| Crystal | Space group | System | Functional | Remark | Substitution energy [eV] |
|---|---|---|---|---|---|
| tetragonal AuCu2AlS4 | I-42m | Zn-for-Al substitution (Zn_{Al}), 1 out of 4 | HSE06 | - | 2.01 |
| TiOsRuSi | F-43m | Ga substituting for Si, 1 in 8 | LDA | doubtful: it includes the strain energy of another functional's geometry | 0.96 |
| rhombohedral SnSb3 | R-3m | Si-for-Sb substitution (Si_{Sb}), 1 out of 24 | r2SCAN | - | 0.92 |
| BiTeSe4 | P-1 | Pb substituting for Bi, 1 in 6 | OFR2 | doubtful: it includes the strain energy of another functional's geometry | 0.15 |
| hexagonal TaWV2S8 | P-6m2 | P-for-S substitution (P_{S}) (site 4 of 4), 1 out of 24 | SevenNet-l3i5 (machine-learned potential) | doubtful: it includes the strain energy of another functional's geometry | 0.79 |
| monoclinic ZrSSe | Pm | Nb-for-Zr substitution (Nb_{Zr}) (next to 4 S and 2 Se), 1 out of 8 | rev-vdW-DF2 | doubtful: it includes the strain energy of another functional's geometry | 2.11 |
| triclinic In4AlAsSb4 | P1 | Cd-for-In substitution (Cd_{In}) (site 2 of 4), 1 out of 12 | HSE06 | doubtful | 0.81 |
| rhombohedral Ta4V9 | R-3m | Cr-for-vanadium substitution (Cr_{V}) (6-fold site), 1 out of 36 | PBEsol | - | -0.15 |
| 2H-TaSe2 | P63/mmc | Hf-for-Ta substitution (Hf_{Ta}), 1 out of 8 | BEEF-vdW | - | -0.87 |
| trigonal SnB2O3F2 | P31m | Al-for-Sn substitution (Al_{Sn}), 1 out of 8 | vdW-DF | doubtful: it includes the strain energy of another functional's geometry | -0.27 |
| tetragonal Rb2GeCl4Br2 | I4/mmm | S-for-Cl substitution (S_{Cl}), 1 out of 16 | r2SCAN+rVV10 | - | 3.09 |
| B20 NiSi | - | Bi-for-Si substitution (Bi_{Si}), 1 out of 16 | LDA | doubtful: it includes the strain energy of another functional's geometry | 3.39 |